compound  case  functional  remark  result
one tungsten adatom on a 1×1 commensurate rhenium overlayer two atomic layers thick on Ru(0001)  -  transition-state theory on RPBE with r2SCAN+rVV10's prefactor  not checked against measurements; the added element's arrangement is assumed  rate per path of hopping in the easiest direction (25 °C) 290000 s⁻¹; rate per path of hopping in the easiest direction (100 °C) 6.9e+06 s⁻¹; rate per path of hopping in the easiest direction (250 °C) 2.6e+08 s⁻¹; rate per path of hopping in the easiest direction (400 °C) 1.9e+09 s⁻¹
F/HfN(100) with 14.7 F atoms nm⁻² adsorbed on the originally clean surface  removal of one surface atom as NF3(g), cell area 0.81 nm²  RPBE//r2SCAN+rVV10  not checked against measurements; a rebuilt layer, which a real surface needn't reach; an upper bound; r2SCAN+rVV10's magnetism here may be an artefact  removal energy (at the easiest site found, with any ligands taken from the surface) 12.15 eV
bare (0001) face of beta-Si3N4  surface Si atom (bonded to 3 N, and to C of the adsorbate; 0.2 Å below the adsorbate-free surface's top heavy atom) beside reacted SiMe2(NMe2)2 (split into C6H17N2Si (on N and Si) and H (on N)), surface coverage 0.67 nm⁻²  HSE06 ΔSCF on r2SCAN+rVV10 geometries  its lab check passed, but had no case like this; the surface is metastable, as it has a lower form; other products may be lower  core-level Si 2p3/2 binding energy (from the vacuum level of the adsorbate-free surface, calibrated to one measured line) 106.17 eV; core-level Si 2p3/2 binding-energy shift (relative to the substrate's own line) -0.64 eV
p(2×2) asymmetric-dimer reconstruction of clean Si(100)  C atom (bonded to H and 2 C, and to Si of the surface; one of 2 alike) of intact adsorbed phenol, surface coverage 0.85 nm⁻²  r2SCAN ΔSCF on r2SCAN+rVV10 geometries  -  core-level C 1s binding energy (from the vacuum level of the adsorbate-free surface, calibrated to one measured line) 289.38 eV
bare Cu(111)  one impact of a neutral 50 eV Ar atom, incident at 30° from the normal, on a line that passes 0.53 Å from Cu at the top and 1.92 Å from Cu at the top, slab at 0 K, depths below the host's highest atom, negative above it  r2SCAN molecular dynamics  one trajectory, not a mean  depth of the projectile (at 25.3 fs) -0.82 Å; depth of the projectile (at 30.3 fs) -0.71 Å; depth of the projectile (at 52.9 fs) -1.30 Å; depth of the projectile (at 74.1 fs) -2.38 Å; depth of the projectile (at 84.5 fs) -2.94 Å; depth of the projectile (at 105.2 fs) -4.06 Å
single Ne atom on free-standing monolayer 1H-MoS2 with two S vacancies, one per face, as close together as possible  at the transition state for permeation  r2SCAN+rVV10  bonds of the sheet break open  deformation energy of the sheet 4.15 eV; net spin moment 2 μB; size of the largest atomic moment that opposes the main one (in its PAW sphere) 1.12 μB; size of the largest atomic moment (in its PAW sphere) 1.50 μB
4H-silicon carbide  Al_Si-P_C complex, 4H polytype, charge 0, on the C site with 4 Si at 1.89 Å and the Si site with 4 C at 1.88 to 1.89 Å, atom: Al with 3 C at 1.94 Å and 1 P at 2.23 Å, part of the defect  r2SCAN ΔSCF  such values missed their lab check, which had only other elements  core-level Al 2p binding-energy shift (relative to Al on Si's site at charge -1) 0.50 eV; initial-state part of the Al 2p shift (relative to Al on Si's site at charge -1) 0.57 eV; final-state (screening) part of the Al 2p shift (relative to Al on Si's site at charge -1) -0.07 eV
bare m-ZrO2(-111) surface  surface Zr atom (bonded to 6 O, and to O of the adsorbate; 1.3 Å below the adsorbate-free surface's top heavy atom; one of 3 alike) beside intact adsorbed Si(OEt)4, surface coverage 0.75 nm⁻²  HSE06 ΔSCF on r2SCAN+rVV10 geometries  its lab check passed, but had no case like this; its calibration, in a metal, may not carry over; less sure for a transition metal in a compound  core-level Zr 3d5/2 binding energy (from the vacuum level of the adsorbate-free surface, calibrated to one measured line) 186.96 eV